Q: What does r2SCAN meta-GGA give for H_N in 2H-aluminum nitride (remark: this charge state isn't settled)?
A: The distance from the H atom to its nearest neighbour, Al (charge -2) is 1.73 Å and the displacement of the H atom from the lattice site (charge -2) is 1.31 Å.

Q: What does HSE06 hybrid DFT give for H on As's site in zinc-blende AlAs (F-43m)?
A: The distance from the H atom to its nearest neighbour, Al (charge +2) is 1.93 Å, the displacement of the H atom from the lattice site (charge +2) is 0.93 Å, the distance from the H atom to its nearest neighbour, Al (charge 0) is 1.68 Å, the displacement of the H atom from the lattice site (charge 0) is 1.36 Å, the distance from the H atom to its nearest neighbour, Al (charge -1) is 1.77 Å and the displacement of the H atom from the lattice site (charge -1) is 1.26 Å.

Q: What does r2SCAN meta-GGA give for H_P in B3 aluminum phosphide?
A: The distance from the H atom to its nearest neighbour, Al (charge 0) is 1.68 Å, the displacement of the H atom from the lattice site (charge 0) is 1.37 Å, the distance from the H atom to its nearest neighbour, Al (charge -1) is 1.78 Å and the displacement of the H atom from the lattice site (charge -1) is 1.31 Å.

Task: estimate the r2SCAN+rVV10 result for H_i in aluminum antimonide (F-43m, cubic).
Answer: distance from the H atom to its nearest neighbour, Al (charge +1) 1.75 Å and distance from the H atom to its nearest neighbour, Al (charge -1) 1.77 Å